First-principles data

formula	symmetry	system	theory	remark	result
Mo2N	I41/amd, no. 141	vanadium interstitial migration	PBEsol on r2SCAN geometries	not checked against measurements; the host's order may not be its lowest; the perfect host can distort, which makes this less sure; too small to resolve in some methods	migration barrier E_m (∥ [010]) -0.10 eV; 3D migration barrier 0.30 eV
B2Zr	P6/mmm, no. 191	Zn interstitial migration	optB86b-vdW on r2SCAN geometries	not checked against measurements	migration barrier E_m (∥ [001]) 3.36 eV; upper-bound activation energy for migration in three dimensions 3.42 eV; energy of the true interstitial relative to the lowest-energy configuration, in which it occupies a host site 3.19 eV; interstitial migration energy E_m along a path that never takes a substitutional site 0.23 eV
NiAl	Pm-3m	V migration by the vacancy mechanism, on Al's site, paired with a vacancy of Al	PBEsol on r2SCAN geometries	not checked against measurements; activation energies built on it missed their lab check	3D migration barrier 2.39 eV; peak energy of the highest impurity–vacancy exchange step, measured from the most strongly bound impurity–vacancy pair 2.39 eV
RuSi	Pm-3m, no. 221	Au diffusing by the vacancy mechanism, on Ru's site, paired with a vacancy of Ru	PBEsol on r2SCAN geometries	not checked against measurements; an upper bound; activation energies built on it missed their lab check	3D migration barrier 3.91 eV; peak energy of the highest impurity–vacancy exchange step, measured from the most strongly bound impurity–vacancy pair 2.13 eV
Hf	P63/mmc, no. 194	Ag diffusing by the vacancy mechanism, on Hf's site, paired with a vacancy of Hf	optB86b-vdW on r2SCAN geometries	not checked against measurements	migration barrier within the (001) plane 0.86 eV; upper-bound activation energy for migration in three dimensions 0.93 eV; peak energy of the highest impurity–vacancy exchange step, measured from the most strongly bound impurity–vacancy pair 0.76 eV; binding energy of the solute–vacancy pair (positive values mean binding) 0.07 eV
IrSi	Pnma, no. 62	Pt interstitial migration, axes b < a < c	DFT (r2SCAN)	not checked against measurements	migration barrier E_m (∥ [010]) 1.73 eV; 3D migration barrier 2.46 eV; highest saddle-point energy along the Pt diffusion path relative to bulk Pt 3.51 eV; energy of the true interstitial relative to the lowest-energy configuration, in which it occupies a host site 0.57 eV; interstitial migration energy E_m along a path that never takes a substitutional site 1.55 eV
OsAl	Pm-3m	La migration by the vacancy mechanism, starting from La on Os's site and a vacancy of Os, whose lowest pair has La moved to Al's site	PBEsol on r2SCAN geometries	not checked against measurements; an upper bound; activation energies built on it missed their lab check	3D migration barrier 3.18 eV; peak energy of the highest impurity–vacancy exchange step, measured from the most strongly bound impurity–vacancy pair 1.10 eV
diffusion of the interstitial H in bulk C11b MoSi2	-	-	DFT (r2SCAN)	not checked against measurements	migration energy 0.36 eV
Os	P63/mmc, no. 194	Ca diffusing by the vacancy mechanism, on Os's site, paired with a vacancy of Os	RPBE on r2SCAN geometries	not checked against measurements	migration barrier within the (001) plane 2.84 eV; upper-bound activation energy for migration in three dimensions 3.00 eV; peak energy of the highest impurity–vacancy exchange step, measured from the most strongly bound impurity–vacancy pair 0.58 eV; binding energy of the solute–vacancy pair (positive values mean binding) 0.84 eV
diffusion of the pair of substitutional S and a vacancy on Al sites in bulk Al3Sc	-	-	rev-vdW-DF2	the same calculation in r2SCAN missed its lab check	migration energy 1.24 eV
diffusion of the Ti self-interstitial along the Σ3 (111)[1-10] symmetric tilt grain boundary in rock-salt TiN	-	-	RPBE	not checked against measurements	ΔE_m ([1-10]) 1.10 eV; ΔE_m ([11-2]) 1.10 eV; lowest-direction migration energy relative to bulk 0.94 eV; migration barrier in the easiest direction minus the bulk's, plus the segregation energy -0.53 eV
Ti	P63/mmc	Fe migration by the interstitial mechanism	optB86b-vdW on r2SCAN geometries	not checked against measurements; activation energies built on it missed their lab check	migration barrier E_m (∥ [001]) 0.12 eV; upper-bound activation energy for migration in three dimensions 0.37 eV
B2Hf	P6/mmm, no. 191	Ti interstitial migration	optB86b-vdW on r2SCAN geometries	not checked against measurements	migration barrier within the (001) plane 0.82 eV; 3D migration barrier 0.85 eV; energy of the true interstitial relative to the lowest-energy configuration, in which it occupies a host site 0.17 eV; interstitial migration energy E_m along a path that never takes a substitutional site 0.64 eV
diffusion of the pair of substitutional B and a vacancy on Si sites along the (101) twin boundary in MnP-type NiSi	-	-	DFT (r2SCAN)	not checked against measurements	ΔE_m ([010]) 1.14 eV; ΔE_m ([-101]) 1.50 eV; lowest-direction migration energy relative to bulk 0.27 eV; migration barrier in the easiest direction minus the bulk's, plus the segregation energy 0.22 eV
diffusion of the Ru vacancy along the coincidence interface of RuAl(110) with O-terminated α-quartz SiO2(0001)	-	matched at 10:6 surface cells, rotated by 0°, SiO2 strained by 1.1% and -1%	DFT (r2SCAN)	this method missed its lab check; an idealized interface; the host has moments that may be an artifact; not relaxed in its magnetic state; the interface was relaxed in a higher electronic state	ΔE_m ([001]) 5.04 eV
CZr	Fm-3m, no. 225	Os diffusing by the vacancy mechanism, on Zr's site, paired with a vacancy of Zr	PBEsol on r2SCAN geometries	not checked against measurements; a lower path may be missing; activation energies built on it missed their lab check	3D migration barrier 5.78 eV; peak energy of the highest impurity–vacancy exchange step, measured from the most strongly bound impurity–vacancy pair 5.50 eV
MoP	P-6m2, no. 187	Ga interstitial migration	PBEsol on r2SCAN geometries	not checked against measurements	migration barrier within the (001) plane 0.81 eV; 3D migration barrier 1.00 eV; highest saddle-point energy along the Ga diffusion path relative to bulk Ga 6.30 eV
TiSi	Pnma	V migration by the vacancy mechanism, on Ti's site, paired with a vacancy of Ti, axes b < c < a	optB86b-vdW on r2SCAN geometries	not checked against measurements; activation energies built on it missed their lab check	migration barrier E_m (∥ [010]) 3.37 eV; upper-bound activation energy for migration in three dimensions 3.55 eV; peak energy of the highest impurity–vacancy exchange step, measured from the most strongly bound impurity–vacancy pair 3.40 eV
AlSc	Pm-3m, no. 221	Ca diffusing by the vacancy mechanism, starting from Ca on Al's site and a vacancy of Al, whose lowest pair has Ca moved to Sc's site	DFT (r2SCAN)	not checked against measurements; the whole cell distorts, so it may depend on the cell's size; an upper bound; activation energies built on it missed their lab check	3D migration barrier 3.12 eV; peak energy of the highest impurity–vacancy exchange step, measured from the most strongly bound impurity–vacancy pair 0.75 eV
NbB2	P6/mmm	La migration by the vacancy mechanism, on Nb's site, paired with a vacancy of Nb	DFT (r2SCAN)	not checked against measurements; the ideal crystal is unstable in this method; activation energies built on it missed their lab check	migration barrier within the (001) plane 5.66 eV; upper-bound activation energy for migration in three dimensions 9.18 eV; peak energy of the highest impurity–vacancy exchange step, measured from the most strongly bound impurity–vacancy pair 3.48 eV
theta-Al2O3	C2/m	S migration by the interstitial mechanism, path: the lowest for long-range travel along one line, charge 0	DFT (r2SCAN)	not checked against measurements	migration barrier 0.10 eV; volume of migration, defined as +∂E_m/∂p 2.3 Å3; dE_m/dε for in-plane biaxial strain, (001) plane (ε > 0 in tension) 50 meV/%; slope of the hopping barrier versus tensile strain for uniaxial loading along [100] 20 meV/%
cubic O3Y2	-	vacancy-mediated Mg diffusion on the Y sublattice, path: the lowest for long-range travel, charge -4	DFT (r2SCAN)	the pair may not be bound; not checked against measurements	migration barrier 2.39 eV
CNTi2	I41/amd, no. 141	vacancy-mediated Fe diffusion on the Ti sublattice, an ordered alloy	RPBE on r2SCAN geometries	not checked against measurements; activation energies built on it missed their lab check	3D migration barrier 3.37 eV; peak energy of the highest impurity–vacancy exchange step, measured from the most strongly bound impurity–vacancy pair 2.03 eV
CMo2	Pbcn, no. 60	Li diffusing by the vacancy mechanism, on Mo's site, paired with a vacancy of Mo, axes a < c < b	PBEsol on r2SCAN geometries	not checked against measurements; activation energies built on it missed their lab check	migration barrier E_m (∥ [100]) 3.04 eV; upper bound on E_m for in-plane migration in (010) 3.17 eV; upper-bound activation energy for migration in three dimensions 3.17 eV; peak energy of the highest impurity–vacancy exchange step, measured from the most strongly bound impurity–vacancy pair 1.39 eV
RhAl	Pm-3m	Au migration by the vacancy mechanism, on Al's site, paired with a vacancy of Al	RPBE on r2SCAN geometries	not checked against measurements; activation energies built on it missed their lab check	3D migration barrier 2.33 eV; peak energy of the highest impurity–vacancy exchange step, measured from the most strongly bound impurity–vacancy pair 2.33 eV
Al3Ni2	P-3m1, no. 164	Ir diffusing by the vacancy mechanism, on Ni's site, paired with a vacancy of Ni	RPBE on r2SCAN geometries	not checked against measurements; activation energies built on it missed their lab check	migration barrier within the (001) plane 2.94 eV; upper-bound activation energy for migration in three dimensions 2.97 eV; peak energy of the highest impurity–vacancy exchange step, measured from the most strongly bound impurity–vacancy pair 2.97 eV
Nb	Im-3m, no. 229	Y diffusing by the vacancy mechanism, on Nb's site, paired with a vacancy of Nb	DFT (r2SCAN)	not checked against measurements	3D migration barrier 0.97 eV; peak energy of the highest impurity–vacancy exchange step, measured from the most strongly bound impurity–vacancy pair 0.08 eV; binding energy of the solute–vacancy pair (positive values mean binding) 1.02 eV
Si2Ti	Cmcm, no. 63	Mg interstitial migration, axes a < c < b	PBEsol on r2SCAN geometries	not checked against measurements	migration barrier E_m (∥ [100]) 1.28 eV; migration barrier within the (010) plane 1.40 eV; 3D migration barrier 1.87 eV; highest saddle-point energy along the Mg diffusion path relative to bulk Mg 6.27 eV
Al3Nb	I4/mmm, no. 139	Ru diffusing by the vacancy mechanism, starting from Ru on Al's site and a vacancy of Al, whose lowest pair has Ru moved to Nb's site	RPBE on r2SCAN geometries	not checked against measurements; a lower resting form in this method isn't counted; activation energies built on it missed their lab check	migration barrier within the (001) plane 0.97 eV; upper-bound activation energy for migration in three dimensions 1.47 eV; peak energy of the highest impurity–vacancy exchange step, measured from the most strongly bound impurity–vacancy pair 0.97 eV
Al3Ru2	I4/mmm, no. 139	migration of the Al vacancy, self-diffusion	RPBE on r2SCAN geometries	not checked against measurements; an upper bound; activation energies built on it missed their lab check	migration barrier within the (001) plane 0.77 eV; upper-bound activation energy for migration in three dimensions 3.10 eV
RhSi	Pnma	Ru migration by the interstitial mechanism, axes b < a < c	RPBE on r2SCAN geometries	not checked against measurements	migration barrier E_m (∥ [010]) 1.23 eV; migration barrier within the (001) plane 2.16 eV; 3D migration barrier 2.24 eV; highest saddle-point energy along the Ru diffusion path relative to bulk Ru 4.07 eV; energy of the true interstitial relative to the lowest-energy configuration, in which it occupies a host site 0.26 eV; interstitial migration energy E_m along a path that never takes a substitutional site 1.76 eV
zinc-blende ZnSe	F-43m	Na migration by the interstitial mechanism, path: the lowest for long-range travel, charge +1	hybrid DFT (HSE06)	not checked against measurements	migration barrier 0.89 eV; volume of migration, defined as +∂E_m/∂p 6.7 Å3; dE_m/dε for in-plane biaxial strain, (001) plane (ε > 0 in tension) -22 meV/%; minimum strain derivative of the migration barrier over orientations, uniaxial stress along [110] (tensile strain positive) -33 meV/%; maximum strain derivative of the migration barrier over orientations, uniaxial stress along [110] (tensile strain positive) 11 meV/%